[r²SCAN + harmonic transition-state theory] a regular Al-O bond near the interface of amorphous Al2O3 on amorphous InGaZn4O7, 0.9 Å into the amorphous Al2O3 from interface 1, total charge 0, reaction: Al-O + H2 → Al-H + H-O (remark: one path at one site in one model; the reactants have a lower arrangement; only H's modes are counted, with one too many at the saddle; no tunnelling; not checked against measurements): kinetic isotope effect on the forward rate, hydrogen over deuterium (at 125 °C) = 1.5, kinetic isotope effect on the forward rate, hydrogen over deuterium (at 400 °C) = 1.4
[RPBE//rev-vdW-DF2] HN(CH3)2* dissociation to N(CH3)2* + H* on the (110) face of the γ phase of TiAl, Al-terminated (remark: not checked against measurements): reaction energy (each species adsorbed separately) = -0.08 eV
[PBE0-D3(BJ) on r²SCAN+rVV10 geometries] amorphous SiO2 with one OH group to six Si (modelled as Si36O75H6), reaction Si-OH + HCl → Si-Cl + H2O of one molecule with one Si-OH bond, at one 1.61 Å bond picked for a low transition state, with the attacked Si bonded to 4 O, and the leaving O to 1 H and 1 Si at an angle of 125° to the bond (remark: the glass is a bond-switching model): calculated gap of the cell at Γ (before the molecule comes) = 8.26 eV, calculated gap of the cell at Γ (with the molecule beside it, before it reacts) = 7.74 eV, calculated gap of the cell at Γ (in the product) = 8.11 eV
[RPA@PBEsol//r²SCAN+rVV10] H2S adsorbed on a free sheet of graphene, coverage 0.77 per nm², intact: adsorption energy (negative if bound) = -0.15 eV
[ωB97M-V//ωB97X-D3(BJ)] gaseous BeI2, name: beryllium diiodide: Be 2s share of the extra electron's orbital in the relaxed anion = 49 %, I 5p share of the extra electron's orbital in the relaxed anion = 18 %, share of the extra electron's orbital in the relaxed anion that lies outside the free atoms' occupied shells = 30 %, root-mean-square radius of the extra electron's orbital in the relaxed anion = 2.3 Å
[LAK on r²SCAN geometries] a-InGaZnO4 obtained at a quenching rate of 270 K ps⁻¹, O atom (bonded to 1 Ga and 3 Zn; 3.59 Å from the defect) at an O vacancy holding two H (charge +2; as one H on metal and a hydroxyl; the missing O was bonded to 2 In, 1 Ga and 1 Zn; nearest metals Ga at 1.7 Å, Zn at 2.2 Å, In at 2.3 Å, In at 2.3 Å and In at 3.7 Å) (remark: such values missed their lab check; a learned potential made the glass): quadrupole coupling C_Q of ¹⁷O = -4.11 MHz
[ωB97M-V/C-PCM//B3LYP-D4] the aqueous oxidation of the Si-H bond of Si(GeH3)(SiH3)(OH)-H (a cluster model of SiGe) by peracetic acid, 3 further explicit waters, etchant at 1 mol/L, multistep oxidation (remark: this method missed its lab check; in ωB97M-V/SMD it lies below a neighboring minimum, so is no barrier from that side): Gibbs energy of the first transition state relative to the separated reactants (Si-O forms and 2 H transfers, 25 °C) = 80.4 kJ/mol, Gibbs energy of the second transition state relative to the separated reactants (2 H transfers, 25 °C) = 81.8 kJ/mol
[PW6B95-D3(BJ)//ωB97X-D3(BJ)] gas-phase oxidative addition of SiH4 to Pt(CH3)2(CO)2 to form PtH(SiH3)(CH3)2(CO)2 (remark: the same calculation in ωB97M-V missed its lab check on transition metals' reaction enthalpies): reaction enthalpy at 298 K = 39.3 kJ/mol
[GGA-PBEsol] rocksalt-structured Ga0.75Sc0.25N with substitutional Lu at a cation fraction of 16.7%, zero pressure, one Ga28Sc12Lu8N48 SQS (remark: not checked against measurements): lattice constant a = 4.391 Å
[PBEsol (partly with r²SCAN force constants) + T-matrix and Boltzmann transport] β-Ga2O3 (space group C2/m), substitutional P on the Ga site (PGa), Ga tetrahedral site, q = +2, defect density 1e20 cm⁻³, without phonon–carrier scattering (remark: the same calculation in r2SCAN missed its lab check on dopants that give free carriers): mean phonon-defect scattering rate from the mass change alone (1.5 THz) = 0.14 ns⁻¹, mean phonon-defect scattering rate from the mass change alone (2 THz) = 0.53 ns⁻¹, mean phonon-defect scattering rate from the mass change alone (3 THz) = 2.9 ns⁻¹, mean phonon-defect scattering rate from the mass change alone (4 THz) = 13 ns⁻¹, mean phonon-defect scattering rate from the mass change alone (6 THz) = 27 ns⁻¹
[HSE06 on r²SCAN geometries] amorphous mixed oxide of indium, gallium and zinc in the atomic proportions 2:2:1, O atom (bonded to 3 In at 2.07 to 2.10 Å), no defects, quench #4 (remark: such values missed their lab check; a learned potential made the glass): quadrupole coupling C_Q of ¹⁷O = 3.63 MHz
[r²SCAN on r²SCAN+rVV10 geometries] hydrogenated amorphous silicon nitride (SiN:H) with 20% H (modelled as Si44N62H26), reaction Si-H + H2S → Si-SH + H2 of one molecule with one Si-H bond, at one 1.47 Å bond picked for a low transition state, with the attacked Si bonded to 1 H and 3 N, and the leaving H to 1 Si (remark: barely checked against measurements; the glass is a bond-switching model; other bonds change too; probably about 0.2 eV too low, to judge by coupled cluster on molecules): transition-state energy (relative to the free gas and the empty glass) = 1.69 eV, activation barrier (from the molecule's lowest state beside the bond) = 2.09 eV
[transition-state theory on rev-vdW-DF2//r²SCAN+rVV10 (no better than guessing on published processes)] clean Ru(0001) compared with amorphous SiO2 with an OH density of 4.1 nm⁻², initial uptake of (1-ethyl-1,4-cyclohexadiene)(ethylbenzene)ruthenium after the inhibitor aniline (100 Pa; a layer with a one-molecule gap in each cell wherever it stays), p_precursor = 10 Pa (remark: this method missed its lab check on sticking probabilities; first steps on ideal surfaces, not a film's selectivity; one patch of a glass that a learned potential made; the limits are for a further step that takes 1 s or no time; the reference surface relaxed to a lower form; the slab has a lower form; this approach missed its lab check on selectivity; uptake on Ru(0001) may be too high; uptake on SiO2 is rough): lower limit of log10 of the uptake rate on Ru(0001) over that on SiO2 (150 °C) = 0.5, lower limit of log10 of the uptake rate on Ru(0001) over that on SiO2 (250 °C) = 1.4, lower limit of log10 of the uptake rate on Ru(0001) over that on SiO2 (350 °C) = 2.1, upper limit of log10 of the uptake rate on Ru(0001) over that on SiO2 (150 °C) = 6.6, upper limit of log10 of the uptake rate on Ru(0001) over that on SiO2 (250 °C) = 9.2, upper limit of log10 of the uptake rate on Ru(0001) over that on SiO2 (350 °C) = 9.3
[GGA-PBEsol] Cl at the Rh(111)/α-quartz SiO2(0001) coincidence interface with O-terminated SiO2, Γ = 1/0.81 atoms/nm², 13:4 interface supercell, twisted by 13.9°, SiO2 lattice strained -1.5% and -1.5% (remark: not checked against measurements; an idealized interface, with no sites tried inside the SiO2; a lower, rearranged form isn't counted): segregation energy from a substitutional site in bulk Rh (negative if bound) (most stable site) = -2.85 eV
[CCSD(T)//ωB97X-D3(BJ)] gas-phase bond fission of Mo(O)H yielding MoO + H (remark: not checked against measurements; some of this molecule's thresholds have a large triples correction): bond dissociation energy at 0 K = 2.97 eV
[GGA-PBEsol] wurtzite-type AlN with lutetium substituted on 8.33% of the cation sites, film orientation (0001), +3% biaxial strain, single quasi-random Al44Lu4N48 supercell, lowest unconstrained path located for switching 48 formula units (remark: not checked against measurements): switching barrier = 63.5 meV per formula unit
[ωB97M-V//PBE0-D3(BJ)] gas-phase reaction Rh(dmap)3 → Rh(dmap)2 + dmap, dmap: 1-dimethylamino-2-propoxo (remark: not checked against measurements): bond dissociation enthalpy at 298 K = 203.4 kJ/mol, Gibbs energy of reaction at 298 K and 1 bar = 125 kJ/mol, Gibbs energy of reaction at 500 K and 1 bar = 72 kJ/mol, Gibbs energy of reaction at 700 K and 1 bar = 21 kJ/mol
[PBE0-D3(BJ)//ωB97X-D3(BJ)] electron-induced dipolar dissociation of gaseous PbOCl into O⁻ and PbCl⁺ (remark: not checked against measurements): thermochemical threshold energy at 0 K = 8.71 eV
[r²SCAN with HSE06 band edges] YAG (Y3Al5O12) (space group Ia-3d), Ta on Y's site, in the growth that favours it most, with chemical potentials relative to the elements of 0 eV for Ta and -3.3 eV for Y (remark: the defect may not keep this charge in a larger cell; not checked against measurements): formation energy with Fermi level at valence band top (charge -2) = 15.42 eV
[r²SCAN] c-BN, Zn on B's site, in its lowest form at each charge (remark: not checked against measurements): relaxation volume (charge +1, Fermi level at the valence band top) = 9.5 Å³, relaxation volume (charge +1, Fermi level at the conduction band bottom) = 10.1 Å³, slope of the formation energy with tensile biaxial strain in the (001) plane (charge +1, Fermi level at the valence band top) = -366 meV/%, slope of the formation energy with tensile strain under uniaxial stress along [110] (charge +1, Fermi level at the valence band top, minimum over orientations) = -196 meV/%, slope of the formation energy with tensile strain under uniaxial stress along [110] (charge +1, Fermi level at the valence band top, maximum over orientations) = -172 meV/%
[RPBE + Boltzmann transport with electron-phonon scattering] LaNi2Si (space group R-3m) (remark: the same calculation in r2SCAN missed its lab check on Hall coefficients for a constant mean free path; so anisotropic that a polycrystal's value can lie far from the mean): ordinary weak-field Hall coefficient at 295 K (negative if electron-like) (field along a) = 2.33 ×10⁻¹⁰ m³/C, ordinary weak-field Hall coefficient at 295 K (negative if electron-like) (field along c) = 2.63 ×10⁻¹⁰ m³/C, ordinary weak-field Hall coefficient at 295 K (negative if electron-like) (averaged over directions) = 2.43 ×10⁻¹⁰ m³/C, phonon-limited Hall mobility at 295 K (from the means over directions) = 13 cm²/(V s)
[r²SCAN ΔSCF on r²SCAN+rVV10 geometries] hydroxylated monoclinic HfO2(-111), with 2.3 terminal OH and 2.3 bridging OH per nm², C atom (in C9H17HfN2O3; bonded to H, 2 C and Hf; C-C 1.38 to 1.42 Å, C-Hf 2.52 Å) of the adsorbed product of the step O-Hf(C5H5)(NMe2)2* + O3 → O-Hf(NMe2)2(C5H5O3)* (earlier: HfCp(NMe2)3 binds at O-H and loses NMe2 as HNMe2), coverage 0.76 per nm² (remark: its lab check passed, but had no case like this; the product may have lower forms): core-level C 1s binding energy (from the vacuum level of the adsorbate-free surface, calibrated to one measured line) = 290.03 eV
[RPBE//rev-vdW-DF2] the reaction cyclo[C(C(C)(CH2))CHCHC(CH2)CHCH]* → cyclo[C(C(C)(CH))CHCHC(CH2)CHCH]* + H* on Ru(0001) (remark: not checked against measurements): reaction energy (each species adsorbed separately) = 0.30 eV
[HSE06 (relaxed in HSE06)] interstitial O2 molecule in a-InGaO with In:Ga = 1:2, in the configuration beside a void that for defect charge 0 is triplet-state O2, one oxygen atom having a 2.48 Å bond to indium and the other no bond to a metal (remark: a learned potential made the glass; not checked against measurements, and a related check on crystals missed; one site in one model): transition level below conduction band (0/-2) = 0.82 eV, transition level below conduction band (0/-1) = 0.84 eV, transition level below conduction band (-1/-2) = 0.79 eV
[ωB97M-V/C-PCM//B3LYP-D4] aq. H2O2 oxidation of GeH2(OH)-SnH3 (Ge-Sn bond, GeSn cluster model), 3 extra explicit waters, c(etchant) = 1 mol/L, oxidation in one step (remark: this method missed its lab check; B3LYP-D4 and ωB97M-V disagree, so the saddle may be misplaced; probably too high, as this functional overestimates saddles with a long O-O bond): Gibbs energy barrier at 25 °C (largest rise from the reactants or any minimum reached first) = 148.2 kJ/mol, log10 of the Eyring rate per bond in s⁻¹ (25 °C, 1 mol/L of etchant) = -13.2
[transition-state theory on rev-vdW-DF2//r²SCAN+rVV10] bare Pt(111), reaction Hf(NMe2)4 → C8H23HfN4* + H* (by C-H scission; Hf(NMe2)4 = tetrakis(dimethylamido)hafnium) at a full inhibitor layer of 3-hexyne (bound by hexyne → C6H9* + ½ H2; 3.0 per nm²), less one molecule per cell,, 1.67 nm² cell, gas at 10 Pa (remark: not checked against measurements; assumes that the H is carried off; with estimated vibrations): log10 of the net rate per site in s⁻¹, ignoring competing reactions (150 °C) = -1.1, log10 of the net rate per site in s⁻¹, ignoring competing reactions (250 °C) = -2.1, log10 of the net rate per site in s⁻¹, ignoring competing reactions (350 °C) = -2.7
[rev-vdW-DF2] Al/Sc-terminated Al3Sc(111) with one Sc atom 2.6 Å below the surface replaced by Ga (remark: this method missed its lab check on pure metals): substitution energy (Ga taken from gaseous GaH3 minus 3/2 H2, Sc returned to solid Sc) = 0.76 eV, segregation energy (from the like site 4.9 Å deep, negative if this site is favored) = -0.51 eV
[r²SCAN] amorphous mixed oxide of indium, gallium and zinc in the atomic proportions 1:3:6, O atom (bonded to 2 Ga and 1 Zn; 2.73 Å from the defect) at interstitial H (charge +1; as a hydroxyl; nearest metals Zn at 2.4 Å, Ga at 2.4 Å, Ga at 2.5 Å, Ga at 2.5 Å and Zn at 2.6 Å) (remark: such values missed their lab check; a learned potential made the glass; includes a lasting rearrangement of the glass): quadrupole coupling C_Q of ¹⁷O = 4.48 MHz, field-gradient asymmetry η = 0.38
[GGA-PBEsol] polar orthorhombic (Pca21) HfO2 with Sr on 3.12% of the cation sites and compensating vacancies on 1.56% of the O sites, (111) epitaxial film, +1% biaxial strain, alloy modeled by one Hf31SrO63 SQS (remark: not checked against measurements): calculated band gap (counting any defect levels) = 3.69 eV
[HSE] diamond cubic Si (space group Fd-3m), As on Si's site next to interstitial C, net spin 0 μB at charge +1 and 1 μB at charge 0, in a metastable form at charge 0: mass-weighted displacement ΔQ between the charge states (+1/0) = 1.51 amu^½ Å, largest displacement of an atom between the charge states (+1/0) = 0.25 Å
[B2GP-PLYP-D3(BJ)//ωB97X-D3(BJ)] gas-phase ion-pair formation e⁻ + AlPhCl → AlCl⁻ + Ph⁺ + e⁻ (remark: not checked against measurements): thermochemical threshold energy at 0 K = 10.06 eV
[r²SCAN on r²SCAN+rVV10 geometries] Al3O3N glass, one H2O molecule, lowest-energy site in one cell, centered 1.88 Å from the nearest atom of the pristine glass, shortest contact H–O 1.77 Å (remark: not checked against measurements; a learned potential made the glass; bonds of the glass change; for the intact gas, which may also react with the glass): solution energy (from the free gas, negative if bound) = 0.08 eV